DFT results

Experiment gives ZnTiO3 (c-ZnTiO3) an optical gap of 3.36 eV (assigned to this phase in a multiphase sol-gel powder, DR UV-vis). evGW@r2SCAN gives ZnTiO3 (space group R-3) a calculated band gap of 5.39 eV.

Measurements on unstrained B (phase not stated) find a band gap of 1.55 eV (298 K). DFT-LDA predicts that alpha-B (space group R-3m) (-0.8% uniaxial strain along [11-20]) has a calculated band gap of 1.39 eV.

DFT (PBEsol) gives Ga4AlAs2Sb3 (space group Imm2, orthorhombic) (ε_biax = +2% in the (100) plane) a calculated band gap of 0.00 eV.

PET-MAD-S 1.6 (machine-learned potential) gives ordered Mg0.5Zn0.5Se (space group P3m1, trigonal) a wavenumber of the lowest-lying optical phonon at the Brillouin zone centre (negative if imaginary) of 56.27 cm^-1.

DFT (PBEsol) predicts that TaMo7 (space group P4/mmm, tetragonal) (under uniaxial strain of -2.4% in the [110] direction, other dimensions fixed) has an E_strained − E_unstrained of 14.49 meV/atom and a uniaxial stress (tension positive) of -12.45 GPa.

DFT-LDA predicts that GeHfO4 (space group Amm2) (remark: doubtful: it includes the strain energy of another functional's geometry) has a ΔHf of -2.61 eV atom⁻¹.

BLYP gives MnRh2Pt6 (space group C2/m, monoclinic) (remark: not the ground state) a D(E) averaged from about 0.2 eV below to about 0.2 eV above EF of 1.348 states/eV per atom, a spin polarization ratio near the Fermi energy of 26.88 % and a largest single-site spin moment (m_max) of 3.544 Bohr magnetons.

r2SCAN+rVV10 predicts that RhGa2Al6 (space group P-62m, hexagonal) has a ΔHf of -0.26 eV atom⁻¹.

DFT (r2SCAN) gives Cr2B3 (space group Cmcm, orthorhombic) a distance from B to its farthest first-shell neighbor of 1.763 angstrom.

r2SCAN+rVV10 predicts that orthorhombic chromium monoboride (applied [001]–[010] shear of +4.5%) has a D(E) averaged from about 0.2 eV below to about 0.2 eV above EF of 0.602 states/eV per atom, a mean Fermi velocity ⟨vF⟩ of 3.644 10⁵ m/s, an E_strained − E_unstrained of 12.60 meV/atom and a shear stress of 10.90 GPa.

DFT (r2SCAN) predicts that Ba2Y2O4IBr (space group P4mm, tetragonal) has a ΔHf of -3.11 eV atom⁻¹.

HSEsol predicts that ordered In0.25Ga0.75P (space group P3m1, trigonal) (ε_biax = -1% in the (10-10) plane) has a calculated band gap of 1.56 eV.